DFT-r2SCAN run on C15 V2Ta (No. 227) finished: calculated band gap E_g = 0.00 eV; vs expt.: band gap 0 eV (C-15, a metal, no gap)
DFT-PBE run on ordered Mg0.25Cd0.75O (No. 221) finished: calculated band gap E_g = 0.00 eV
DFT (LDA) run on Pb3S2Se (No. 12) finished: calculated band gap E_g = 0.28 eV
HSE06@PBE run on InAuCs2Cl6 (No. 31) finished: calculated band gap E_g = 2.02 eV
HSE06@PBE run on Rb3NbSe4 (I-42m), at 1.5 GPa finished: calculated band gap E_g = 3.10 eV
DFT-r2SCAN run on AuVO2 (R-3m) finished: calculated band gap E_g = 0.00 eV
GLLB-SC run on Mg2Zn2SeTe3 (Fmm2), -1.5% uniaxial strain along [100] finished: calculated band gap E_g = 2.59 eV
HSE06@PBE run on Ga3AlP3As (Cm), +2.4% biaxial strain in the (001) plane finished: calculated band gap E_g = 1.89 eV
GFN1-xTB (tight binding) run on ordered Ge0.3Si0.7 (No. 160), -1% equibiaxial strain in (0001) finished: calculated band gap E_g = 0.16 eV; vs expt.: Ge0.3Si0.7 (alloy, amorphous): optical gap 1.55 eV (film, hydrogenated (a-Si1-xGex:H), glow discharge)
WC run on GeSi5 (No. 44) finished: calculated band gap E_g = 0.46 eV
PBEsol0 run on Sc2Ge2Se2S3 (No. 156), +0.5% equibiaxial strain in (0001) finished: calculated band gap E_g = 1.93 eV
HSE06@PBE run on α-quartz silicon(IV) oxide, -2% equibiaxial strain in (0001) finished: calculated band gap E_g = 7.78 eV; vs expt.: unstrained SiO2 (quartz, P3121): band gap 9.0 eV (approximate)
DFT-HSE06 run on ZnO (zinc monoxide) (No. 186) finished: calculated band gap E_g = 2.35 eV; vs expt.: ZnO (phase not stated): band gap 3.2 eV (probably optical gap)
DFT-PBEsol run on VTiO4 (No. 119), (110) plane strained biaxially by +2.4%, remaining dimensions unchanged finished: calculated band gap E_g = 0.00 eV
DFT-HSE06 run on CdI2-type silicon(IV) sulfide finished: calculated band gap E_g = 2.20 eV
DFT-PBEsol run on NbNi3 (Pmmn) finished: calculated band gap E_g = 0.00 eV
DFT-HSE06 run on Ga2In4P3Sb3 (No. 156) finished: calculated band gap E_g = 0.00 eV
HSE06@PBE run on Mg5ZnO6 (C2/m), -3.6% uniaxial strain along [100] finished: calculated band gap E_g = 5.58 eV
HSEsol run on Hf2LaNaO6 (No. 38) finished: calculated band gap E_g = 5.15 eV
DFT-PBE run on CoRu2 (No. 189) finished: calculated band gap E_g = 0.00 eV
PBE0@PBE run on natrite (disodium carbonate), +0.75% equibiaxial strain in (001) finished: calculated band gap E_g = 6.44 eV
rSCAN run on ScGaP2 (P3m1) finished: calculated band gap E_g = 1.27 eV
PBE+D3(BJ) run on ReTiS2Se2 (No. 160), fixed WReS2Se2 cell finished: calculated band gap E_g = 0.00 eV
DFT-r2SCAN run on Ga3AlSb3As (Amm2) finished: calculated band gap E_g = 0.26 eV